Calculated properties

At the r²SCAN level, the tetragonal polymorph of Hf<sub>0.5</sub>Zr<sub>0.5</sub>O<sub>2</sub> (P42/nmc) with germanium replacing 25% of the host cations (relaxed lattice parameters and positions (zero stress), one Hf<sub>12</sub>Zr<sub>12</sub>Ge<sub>8</sub>O<sub>64</sub> SQS, no configurational averaging) (remark: not checked against measurements; the tetragonal cell is distorted, and is tetragonal only on average) shows a calculated band gap (counting any defect levels) of 4.17 eV.
According to GGA-PBEsol, wurtzite Al<sub>0.67</sub>Sc<sub>0.33</sub>N carrying Mg on the cation sublattice at 2.08% site occupancy and O on the anion sublattice at 2.08% site occupancy (relaxed lattice parameters and positions (zero stress), one Al<sub>31</sub>Sc<sub>16</sub>MgN<sub>47</sub>O SQS, no configurational averaging) (remark: the same calculation in HSE06 missed its lab check) has a calculated band gap (counting any defect levels) of 3.26 eV.
At the HSE06 on r2SCAN+rVV10 geometries level, rutile TiO<sub>2</sub> ((100) film strained 50% of the way to the lattice of IrO2, space group Pnn2) (remark: not checked against measurements; functionals give different space groups) shows a calculated band gap of 3.50 eV.
According to HSE06 on r2SCAN+rVV10 geometries, 6.25 cat.% Al + 3.12 cat.% Ge co-doped tetragonal Hf<sub>0.5</sub>Zr<sub>0.5</sub>O<sub>2</sub> (P42/nmc) with compensating O vacancies on 1.56% of O sites (relaxed lattice parameters and positions (zero stress), one Zr<sub>15</sub>Hf<sub>14</sub>Al<sub>2</sub>GeO<sub>63</sub> SQS, no configurational averaging) (remark: not checked against measurements; the tetragonal cell is distorted, and is tetragonal only on average) has a calculated band gap (counting any defect levels) of 5.58 eV.
According to HSE06 on r2SCAN+rVV10 geometries, wurtzite-structure GaN with 33.3% of its cation sites occupied by Sc ((0001) film biaxially strained by +1%, one Ga<sub>32</sub>Sc<sub>16</sub>N<sub>48</sub> SQS, P reversal in 48 f.u., lowest path found, path unconstrained) has a calculated band gap (at the transition state) of 3.32 eV.
According to HSE06 on r2SCAN+rVV10 geometries, Pca2₁ ZrO<sub>2</sub> with 9.38% Mn on cation sites, compensated by vacancies on 4.69% of O sites (zero stress, one Zr<sub>29</sub>Mn<sub>3</sub>O<sub>61</sub> SQS supercell, best unconstrained minimum-energy path found for switching 32 f.u.) (remark: a more distorted form of the stress-free polar phase is lower) has a calculated band gap (at the transition state) of 3.21 eV.
At the HSE06 on r2SCAN+rVV10 geometries level, a van der Waals stack of 7 MoS<sub>2</sub> sheets in the order AbA, BcB, CaC, AbA, BcB, CaC, AbA (atomic planes listed from the bottom, A/B/C for anions and a/b/c for cations) (remark: not checked against measurements) shows a calculated band gap of 1.31 eV.
At the HSE level, wurtzite AlN with Mg on 12.5% of the cation sites and Zr on 12.5% of the cation sites (stress-free, one quasi-random Al36Mg6Zr6N48 cell) (remark: this method missed its lab check) shows a calculated band gap (counting any defect levels) of 3.10 eV.